At the r2SCAN level, ScMn2B2 (space group I4/mmm) shows a compression modulus of 144 GPa.
According to r2SCAN, Sc2MgTi (space group P4/mmm) (remark: metallic, and in good metals electrons carry most of the heat) has a bulk modulus divided by modulus of rigidity of 1.55, a longitudinal acoustic velocity of 5.99 km s⁻¹, a transverse wave speed cT of 3.52 km s⁻¹, an average elastic wave velocity vm of 3.90 km s⁻¹, a Debye characteristic temperature of 412 K and a minimum lattice thermal conductivity of 0.91 W m⁻¹ K⁻¹.